Task: estimate the HSEsol result for FePt2Ni (P4/mmm).
Answer: theoretical electronic band gap 0.00 eV

Q: What does hybrid DFT (HSE06) give for ordered Ta₁.₅Nb₀.₅Rh₂In (Amm2) (-0.8% equibiaxial strain in (010))?
A: The theoretical electronic band gap is 0.00 eV.

Q: What does HISS give for zinc-blende ZnS (F4̄3m) (+6.75% shear, axes [110] and [001])?
A: The theoretical electronic band gap is 3.67 eV.
Measurements on unstrained ZnS (β, zincblende, F-43m) find a band gap of 3.84 eV.

Task: estimate the DFT-LDA result for ordered WS₀.₅Se₁.₅ (P3̄m1).
Answer: theoretical electronic band gap 0.00 eV

Q: What does SCAN0 give for ordered Mg₀.₂₅Zn₀.₇₅S₀.₅Te₀.₅ (R3m) (lattice fixed to that of CdZn₃S₂Te₂)?
A: The theoretical electronic band gap is 2.29 eV.

Q: What does HISS give for ReRb₂CsO₄ (I4̄)?
A: The theoretical electronic band gap is 3.97 eV.

Q: What does MVS give for BiLaO₄ (C2/c)?
A: The theoretical electronic band gap is 2.11 eV.

Q: What does DFT (PBEsol) give for Sn₂Co₂ZrLa (P3̄m1) (lattice fixed to that of LaZrCo₂Ge₂)?
A: The theoretical electronic band gap is 0.00 eV.

Q: What does r2SCAN-L give for AuBaAs (P6̄m2)?
A: The theoretical electronic band gap is 0.00 eV.

Task: estimate the hybrid DFT (HSE06) result for tetragonal BaO2 (I4/mmm) (-0.75% uniaxial strain along [110]).
Answer: theoretical electronic band gap 3.81 eV

Q: What does DFT (PBEsol) give for In2GaAlO6 (P-6m2) (at 10 GPa)?
A: The theoretical electronic band gap is 2.14 eV.

Task: estimate the DFT (PBEsol) result for AuPd₄ (C2/m) (remark: doubtful: it relaxed to a cell whose proportions differ from the given one's by over 8%).
Answer: theoretical electronic band gap 0.00 eV

Task: estimate the hybrid DFT (HSE06) result for Cu₂GeS₂Se (Imm2) (remark: doubtful).
Answer: theoretical electronic band gap 0.75 eV

Task: estimate the r2SCAN+rVV10 result for NiIrWMo (Fmmm).
Answer: theoretical electronic band gap 0.00 eV

Q: What does PBEsol+DMFT give for GaRu₂Y₃ (P4/mmm)?
A: The theoretical electronic band gap is 0.00 eV.

Q: What does r2SCAN+D3(BJ)-ATM give for AlNaP₂Se₄S₂ (P1)?
A: The theoretical electronic band gap is 2.54 eV.